monoclinic TlCl₂Br (Cm, no. 8), atomically thin sheet, 2-layer stack / DFT-LDA / calculated smallest valence-to-conduction band gap at the same k-point 1.797 eV
cubic cesium mercury fluoride (Cs₂HgF₆) (Fm3̄m, no. 225) / mBEEF (remark: doubtful: it includes the strain energy of another functional's geometry) / formation energy from the elements -1.93 eV per atom